{"compound": "VPd12Bi3", "space_group": "P4/mmm", "method": "DFT-r2SCAN", "atomic volume [A^3/atom]": 16.6}